Simulation summary

Formula	Symmetry	System	observed	Theory	Remark	Result
ZrTiCr₄ intermetallic	P3̄m1	-	-	r²SCAN	-	mass density 6.65 g/cm3; ΔE vs. competing phases 153 meV/atom; cohesive energy 3.90 eV atom⁻¹; density of states at the Fermi energy 0.63 per eV per atom
thorium nickel germanide (ThNi₂Ge₂)	I4/mmm	-	-	r²SCAN	-	formation energy from the elements -0.72 eV atom⁻¹
niobium telluride (NbTe₄)	P4/mcc	(110) face	-	r2SCAN+rVV10	-	work function Φ 4.00 eV
zirconium iridium arsenide (ZrIrAs)	Pnma	-	-	HSE	-	theoretical band gap 0.00 eV
ReCo₂ intermetallic	Fd3̄m	(211) face	-	r²SCAN	-	specific surface energy 3.06 J/m^2
Ba2 Ca2 O1 Sb2	I4/mmm	-	-	diffusion Monte Carlo on cohesion (with LDA's fixed nodes)	-	DMC cohesive energy 4.00 eV atom⁻¹
iron cobalt boride (FeCoB)	Fmmm	(111) face	-	r²SCAN	-	work function Φ 4.38 eV
chromium selenide (Cr₃Se₈)	R3̄	-	-	r2SCAN with spin-orbit coupling in second variation	-	orbital magnetic moment of the most magnetic atom (r2SCAN) -0.010 μB
aluminum tantalum oxide (AlTaO₄)	C2/m	-	-	G₀W₀@r2SCAN, before the exciton	-	theoretical G₀W₀ quasiparticle gap (excitonic effects neglected) 6.75 eV
lead oxide (PbO)	P4/nmm	(001) face	-	r²SCAN	-	specific surface energy 0.07 J/m^2
Se1 Te1	P3₁21	-	-	r2SCAN+rVV10	-	total magnetic moment per atom 0.00 μB per atom
rubidium potassium magnesium hydride (Rb₂KMg₃H₉)	R3̄m	-	-	r²SCAN	-	bulk modulus 27 GPa
B2 C6 Ca1	Cmmm	-	-	r²SCAN	-	theoretical band gap 0.00 eV
sodium zinc gallium selenide (NaZn₂GaSe₄)	I4̄2m	-	-	r2SCAN+rVV10	-	modulus of rigidity (G) 17 GPa; Young's modulus 46 GPa
yttrium aluminum silicide (YAlSi)	Cmcm	-	-	revTPSS	-	formation energy from the elements -0.72 eV atom⁻¹
cerium ruthenium germanide (CeRuGe₅)	I4/mcm	-	-	r²SCAN	-	modulus of rigidity (G) 70 GPa; Young's modulus 168 GPa
lithium manganese titanium oxide (Li₅Mn₃Ti₂O₁₀)	P1̄	-	-	r2SCAN+U	-	modulus of rigidity (G) 59 GPa; Young's modulus 149 GPa
cubic TiS₂(311) surface	-	-	-	r²SCAN	-	specific surface energy 0.59 J/m^2
strontium iridium germanide (SrIr₂Ge₂)	I4/mmm	-	-	the RPA on the volume (on r2SCAN's orbitals)	-	RPA equilibrium volume 18.74 Å³/atom
copper nickel oxide (Cu₂NiO₃)	Pmmn	-	-	r²SCAN	-	site magnetic moment (max.) 1.57 μB; saturation magnetization 0.00 T; energy gain of the FM state over the most stable alternative spin configuration -105 meV per magnetic atom
praseodymium copper germanide (PrCuGe₂)	Cmcm	(131) face	-	r²SCAN	-	specific surface energy 0.88 J/m^2
manganese cobalt silicide (MnCoSi₂)	P2₁	(101̄) face	-	r²SCAN	-	specific surface energy 1.87 J/m^2
PbGa2O4	Ama2	(100) surface	-	r²SCAN	-	specific surface energy 0.84 J/m^2
titanium vanadium hydride (TiVH₄)	R3̄m	-	-	derived from the RPA on formation and cohesion (on r2SCAN's orbitals)	-	E_form(RPA) normalised by the number of H atoms -0.44 eV
Tl-1212 TlSr₂CaCu₂O₇	-	-	-	r²SCAN	-	bulk modulus 128 GPa
aluminum boride (AlB₂)	P6/mmm	-	Young's modulus 412 GPa	r²SCAN	-	modulus of rigidity (G) 125 GPa; Young's modulus 309 GPa
Nb₂GeC MAX phase	P6₃/mmc	-	-	derived from r2SCAN and from the RPA on formation and cohesion (on r2SCAN's orbitals)	-	RPA correction to the DFT formation energy -0.023 eV atom⁻¹
titanium manganese boride (Ti₃MnB₄)	Pmmm	-	-	r²SCAN	the magnetic order is undecided	site magnetic moment (max.) 0.94 μB; saturation magnetization 0.00 T; magnitude of the spin polarisation P at the Fermi energy 0.00 %; energy gain of the FM state over the most stable alternative spin configuration -4 meV per magnetic atom
juangodoyite Na₂Cu(CO₃)₂	P2₁/c	-	-	r2SCAN+rVV10	-	bulk modulus 55 GPa
C2 N4 Si1	Pn3̄m	-	-	diffusion Monte Carlo on cohesion (with LDA's fixed nodes)	-	DMC cohesive energy 5.75 eV atom⁻¹
zirconium titanium nitride (Zr₂TiN)	Immm	-	-	r²SCAN	-	formation energy from the elements -1.04 eV atom⁻¹
Ti2V2O7	C2/m	-	-	r2SCAN+U	-	theoretical lowest direct bandgap 1.51 eV